First-principles data

* bare Mo(110), reaction [C2H5O]* + Mo(PhEt)2 → [C2H5O]Mo(PhEt)* + PhEt (Mo(PhEt)2 = bis(ethylbenzene)molybdenum) at a full inhibitor layer of ethanol (bound by EtOH → C2H5O* + ½ H2; 5.9 per nm²), less one molecule per cell,, 1.54 nm² cell: rev-vdW-DF2//r2SCAN+rVV10 (remark: not checked against measurements; a structure isn't fully relaxed; the reference layer relaxed to a lower form; the separated products may be too high) ΔE<sub>rxn</sub> (separated reactants → separated products) 0.21 eV
* bare W(110), reaction Mo(cht)(CO)3 → C10H7MoO3* + H* (by C-H scission; Mo(cht)(CO)3 = tricarbonyl(cycloheptatriene)molybdenum) at a full inhibitor layer of (dimethylamino)trimethylsilane (bound by SiMe3(NMe2) → SiC5H14N* + ½ H2; 2.0 per nm²), less one molecule per cell,, 1.48 nm² cell: r2SCAN+rVV10 (remark: not checked against measurements; other bonds change too) reaction energy from the separated reactants to the adsorbed products -6.29 eV
* cleavage of bromine from surface-bound MoO<sub>2</sub>Br<sub>2</sub>, with MoO<sub>2</sub>Br and Br both staying adsorbed, on Mo<sub>3</sub>Si(110) terminated by silicon: rev-vdW-DF2 (remark: this method puts whole depositions too far uphill) reaction energy relative to isolated adsorbed species, without coadsorbate interactions 0.05 eV
* otherwise clean 2×1-reconstructed Si(001) under an in-plane strain of −1.5%, reaction PH2* → PH* + H* (decomposition of an adsorbed fragment; the group's H moves to a surface Si atom that is two bonds from its site, and its P atom bonds to a surface Si atom that is two bonds from its site) at the two atoms of one dimer (Si-PH2 and Si-H), lateral cell area of 2.29 nm²: rev-vdW-DF2//r2SCAN+rVV10 (remark: not checked against measurements; a bare dimer is flat rather than buckled in some state) Δ<sub>r</sub>E -0.11 eV, reaction energy into the product at the optimal site identified -0.59 eV
* RuH(PF<sub>2</sub>)<sub>2</sub>* fragmentation step giving RuH(PF<sub>2</sub>)* + PF<sub>2</sub>* on an Ru(0001) slab: r2SCAN+rVV10//rev-vdW-DF2 (remark: this method puts whole depositions too far uphill) reaction energy relative to isolated adsorbed species, without coadsorbate interactions -0.07 eV
* methylated a-SiO<sub>2</sub> slab modeling SiOCH, bearing 2.8 Si-CH<sub>3</sub> groups and 1.4 OH groups per nm², reaction O-H* + RuO4 → O-RuO3(OH)*, slab cell with a surface area of 1.45 nm²: rev-vdW-DF2//r2SCAN+rVV10 (remark: not checked against measurements; one patch of a glass that a learned potential made; the slab may have a lower form) reaction energy from the separated reactants to the adsorbed products 0.69 eV
* bare TiN(100) surface, reaction IMe → C5H7N2* + H* (by C-H scission, with the H going to the surface's N; IMe = 1,3-dimethylimidazol-2-ylidene), slab cell with a surface area of 1.16 nm²: optB88-vdW//r2SCAN+rVV10 (remark: not checked against measurements) reaction energy from the separated reactants to the adsorbed products -0.71 eV
* surface reaction TiCl<sub>4</sub>* + Al* → TiCl<sub>3</sub>* + AlCl* on the Al-terminated Al<sub>3</sub>Ti(110) surface: r2SCAN+rVV10//rev-vdW-DF2 (remark: this method puts whole depositions too far uphill; may include the slab's own magnetism) reaction energy relative to isolated adsorbed species, without coadsorbate interactions -0.03 eV
* clean Cu(111) surface, reaction [C2HN3]H* + RuO4 → [C2HN3]ORuO2(OH)* at a full inhibitor layer of 1,2,4-triazole (bound by triazole → C2H2N3* + ½ H2; 5.4 per nm²), slab cell with a surface area of 1.48 nm²: optB88-vdW//r2SCAN+rVV10 (remark: not checked against measurements) reaction energy from the separated reactants to the adsorbed products -1.79 eV
* clean C54-TiSi<sub>2</sub>(001) surface, reaction [C4H9S]* + MoO2Cl2 → Cl* + [C4H9S]MoO2Cl at a full inhibitor layer of butanethiol (bound by BuSH → C4H9S* + H*; 5.1 per nm²), slab cell with a surface area of 1.57 nm²: rev-vdW-DF2//r2SCAN+rVV10 (remark: not checked against measurements; the slab has a lower form) ΔE<sub>rxn</sub> (separated reactants → separated products) 0.26 eV
* the reaction Al(CH3CH(CH2)CH3)(CH2CHCH2)* → Al(CH2CHCH2)* + CH3CH(CH2)CH3* on Al/Ir-terminated IrAl(110): rev-vdW-DF2 (remark: this method puts whole depositions too far uphill) reaction energy relative to isolated adsorbed species, without coadsorbate interactions 0.35 eV